Simulation summary

compound; space group; theory; result
SnNbMoO6; P4_2nm; r²SCAN with spin–orbit coupling; "niobium orbital moment m_orb for S ∥ c -0.002 Bohr magnetons; molybdenum orbital moment m_orb for S ∥ c -0.061 Bohr magnetons; orbital moment μ_L of Nb for spins parallel to the a axis -0.005 Bohr magnetons; orbital moment μ_L of Mo for spins parallel to the a axis -0.064 Bohr magnetons"
Sc2FeGa8; P4/mmm; r²SCAN with spin–orbit coupling; iron orbital moment m_orb for S ∥ c 0.049 Bohr magnetons
Hf2MnNi9; P4/mmm; r²SCAN with spin–orbit coupling; "manganese orbital moment m_orb for S ∥ c 0.018 Bohr magnetons; orbital moment μ_L of Mn for spins parallel to the a axis 0.017 Bohr magnetons"
Ca2MnO4; Pbam; r²SCAN with spin–orbit coupling; "orbital moment μ_L of Mn for spins parallel to the a axis -0.015 Bohr magnetons; Mn orbital moment for magnetization along the b axis -0.016 Bohr magnetons"
NbFeRhPt; Pmmm; r²SCAN with spin–orbit coupling; "Pt orbital moment for magnetization along the b axis 0.017 Bohr magnetons; orbital moment μ_L of Nb for spins parallel to the a axis -0.026 Bohr magnetons; orbital moment μ_L of Fe for spins parallel to the a axis 0.053 Bohr magnetons"
LiOsCl6; C2/m; r²SCAN with spin–orbit coupling; "μ_orb of Os (spins ∥ [1 0.10 −0.75]) -0.018 Bohr magnetons; μ_orb of Os (spins ∥ [−0.19 1 0.04]) -0.023 Bohr magnetons"
CoNi2; P2_1/m; r²SCAN with spin–orbit coupling; "μ_orb of Co (spins ∥ [1 0 0.06]) 0.085 Bohr magnetons; μ_orb of Co (spins ∥ [−0.11 0 1]) 0.085 Bohr magnetons"
Ni7Rh2Cu2; P-1; r²SCAN with spin–orbit coupling; "μ_orb of Rh (spins ∥ [−0.08 1 0.51]) 0.059 Bohr magnetons; μ_orb of Cu (spins ∥ [−0.08 1 0.51]) 0.002 Bohr magnetons; μ_orb of Rh (spins ∥ [0.33 −0.14 1]) 0.060 Bohr magnetons; μ_orb of Cu (spins ∥ [0.33 −0.14 1]) 0.003 Bohr magnetons"